Calculated properties

cubic HfTiRuIr (F-43m); r2SCAN; sizes of spin moments (with spin-orbit coupling, Ru) 0.40 μB; sizes of spin moments (with spin-orbit coupling, Ir) 0.20 μB; net spin moment (with spin-orbit coupling) 0.48 μB per formula unit